First-principles data

La$_2$NiP$_2$ (P6$_3$/mmc, No. 194) | Meep, on r2SCAN | wire-grid extinction ratio at 248 nm: 32.7 dB | wire-grid transmittance at 248 nm: 44 %
Al$_6$Si$_6$B$_7$N$_7$Se$_6$ (P3, No. 143) | r2SCAN+rVV10 | volume: 17.5 Å³/atom
K2Na2ZnAs2 (R-3m) | r2SCAN+rVV10 | density: 2.61 g/cm³ | energy above competing phases: 54 meV/atom | cohesive energy: 2.22 eV/atom
LaLuSc$_2$Te$_6$ (Cmc2$_1$, No. 36) | HSE06 | frequency of the strongest infrared line in HSE06: 185 cm⁻¹ | strength of the strongest infrared line in HSE06: 743 km/mol per formula unit | strength per volume of all the infrared lines in HSE06: 10.34 km/mol per Å³ | share of the strongest infrared line in the strength of all, in HSE06: 21 % | highest vibration at Γ, without the longitudinal shift, in HSE06: 249 cm⁻¹
MnTa2O6 (P42/mnm), (100) surface | r2SCAN+U | surface energy: 1.15 J/m2
K$_4$Dy$_3$BiSe$_8$ (R$\bar{3}$m, No. 166) | HSE06 (remark: 4f levels left out) | computed band gap: 3.03 eV
GaAl3P2S3 (P21) | r2SCANh | formation energy: -0.97 eV/atom
NiB$_4$O$_7$ (F$\bar{4}$3m, No. 216), (311) surface | r2SCAN+U (remark: may be polar) | surface energy: 1.16 J/m2
Mg$_2$BN$_2$Br (P$\bar{6}$m2, No. 187) | r²SCAN | density: 3.23 g/cm³ | energy above competing phases: 35 meV/atom | cohesive energy: 4.66 eV/atom [measured: Mg2BN2Br (monoclinic): density = 3.004 g/cm³ (powder, X-ray density)]
LiBa$_2$Mg$_2$Ga$_5$N$_8$ (P2/m, No. 10) | r²SCAN | magnetic moment: 0.00 μB/atom
PbAl$_2$Te$_4$ (I422, No. 97) | r2SCAN+rVV10 | magnetic moment: 0.00 μB/atom
Li$_2$In$_3$Sn$_3$ (I$\bar{4}$m2, No. 119) | r²SCAN | magnetic moment: 0.00 μB/atom
ScVCoB$_6$ (Pmma, No. 51) | r²SCAN | shear modulus: 212 GPa | Young's modulus: 499 GPa
MgPdF6 (P312) | r²SCAN | magnetic moment: 0.00 μB/atom
RbGe (P-43n), (210) surface | r2SCAN+rVV10 | surface energy: 0.34 J/m2
CdInPS (R3m, No. 160), temperature: 300 | Boltzmann equation in PET-MAD, on a structure that the potential relaxed and DFT didn't | mean lattice thermal conductivity at 300 K by the Boltzmann equation in a learned potential: 16.59 W/(m K) | lattice thermal conductivity in its best direction at 300 K by the Boltzmann equation in a learned potential: 16.67 W/(m K) | lattice thermal conductivity in its worst direction at 300 K by the Boltzmann equation in a learned potential: 16.45 W/(m K) | ratio of the best direction's lattice thermal conductivity to the worst's at 300 K by the Boltzmann equation in a learned potential: 1.01 | mean lattice thermal conductivity with one isotope of each element at 300 K by the Boltzmann equation in a learned potential: 17.11 W/(m K) | mean width of the phonons, as a share of their frequency, at 300 K by the Boltzmann equation in a learned potential: 0.72 %
Ir$_2$Pt$_3$P$_{10}$ (Pc, No. 7), (010) surface | r²SCAN | surface energy: 1.70 J/m2
HgS (P6$_3$/mmc, No. 194) | r2SCAN+D4 | computed band gap: 0.00 eV [measured: HgS (P3121): band gap = 2.1 eV (red form)]
Zr$_5$N$_4$ (I4/m, No. 87) | linear response in r2SCAN | electron-phonon coupling λ: 0.81
LiMoO$_2$ (C2/m, No. 12) | r2SCAN+U | volume: 10.1 Å³/atom
Tl$_2$Mg$_8$Te$_9$ (Pm$\bar{3}$m, No. 221), (221) surface | r2SCAN+rVV10 | surface energy: 0.39 J/m2
Cu$_2$Ta$_4$O$_{11}$ (P2$_1$/m, No. 11) | r2SCAN+U | magnetic moment: 0.00 μB/atom
LuScBr$_4$Cl$_2$ (C2/m, No. 12) | r2SCAN+rVV10 | energy above competing phases: 30 meV/atom
Co$_3$Ni$_7$ (C2/m, No. 12) | r²SCAN | density: 9.21 g/cm³ | energy above competing phases: 18 meV/atom | cohesive energy: 4.67 eV/atom | states at Fermi level: 0.89 per eV per atom